Simulation summary

With PET-OMat-S (machine-learned potential), we obtain for Ga2AlAsN2 (Pm) a polycrystalline shear wave velocity of 3.149 km s⁻¹ and a Debye temperature ΘD from the average sound velocity of 417.2 K.
Calculations on ordered Zn0.75Cd0.25O (Pm-3m) with DFT (PBEsol) yield a polycrystalline shear wave velocity of 2.893 km s⁻¹ and a Debye temperature ΘD from the average sound velocity of 438.5 K.
Calculations on Al6CoNi2 (P-31m) with MEAM (force field) yield a polycrystalline shear wave velocity of 3.018 km s⁻¹ and a Debye temperature ΘD from the average sound velocity of 416.7 K.
With DFT (PBEsol), we obtain for ordered Zn0.5Cd0.5SnAsP (P1) a polycrystalline shear wave velocity of 2.441 km s⁻¹ and a Debye temperature ΘD from the average sound velocity of 277.2 K.
Calculations on CuIr3 (Pm-3m) with PET-OMat-S (machine-learned potential) yield a polycrystalline shear wave velocity of 2.044 km s⁻¹ and a Debye temperature ΘD from the average sound velocity of 283.6 K.
Calculations on W12TaMo (P-1) with PET-OMat-S (machine-learned potential) yield a polycrystalline shear wave velocity of 2.689 km s⁻¹ and a Debye temperature ΘD from the average sound velocity of 352.9 K.
Calculations on Na4BaSrCd2Sb4 (Pm) with DFT (r2SCAN) yield a polycrystalline shear wave velocity of 1.811 km s⁻¹ and a Debye temperature ΘD from the average sound velocity of 192.4 K.
Calculations on LaLu2YO6 (Pm) with DFT (PBEsol) yield a polycrystalline shear wave velocity of 2.329 km s⁻¹ and a Debye temperature ΘD from the average sound velocity of 327.0 K.
With DFT (PBEsol), we obtain for SnSiGe2O8 (P2) a polycrystalline shear wave velocity of 4.447 km s⁻¹ and a Debye temperature ΘD from the average sound velocity of 696.8 K.
Calculations on ordered Zn0.375Cd0.625S0.5Se0.25Te0.25 (Cm) with Stillinger-Weber (force field) yield a polycrystalline shear wave velocity of 2.510 km s⁻¹ and a Debye temperature ΘD from the average sound velocity of 282.0 K.
Calculations on NbW3 (Cmmm) with DFT (PBEsol) yield a polycrystalline shear wave velocity of 2.804 km s⁻¹ and a Debye temperature ΘD from the average sound velocity of 369.7 K.
With SevenNet-l3i5 (machine-learned potential), we obtain for Na4SiGeS4O2 (Cm) a polycrystalline shear wave velocity of 2.435 km s⁻¹ and a Debye temperature ΘD from the average sound velocity of 292.1 K.